Simulation summary

Se5 Si1 Y5 [P1̄], v_Y× defect (site 2 of 3), 33-atom cell, from the pure elements by r2SCAN → formation enthalpy 3.6 eV
As2 Ca1 Cu2 [P3̄m1] by PET-OMAD-S (machine-learned potential) (remark: without LO-TO splitting) → ω_max(Γ) 227 cm⁻¹
Rh2AgSn4 [R-3m], (10-11) surface, 7.3 Å film by PBEsol+DMFT → maximum long-time d-shell magnetic moment in the paramagnetic phase 0.037 μ_B, largest equal-time local magnetic moment of any d shell 1.121 μ_B, quasiparticle mass renormalization 1.038
Au1 Ca2 N1(110) surface [Cmcm], 10.3 Å film by r2SCAN (remark: doubtful: the gap is so narrow that the bands may be crossed or inverted) → calculated lowest direct band-gap energy E_dir 0.318 eV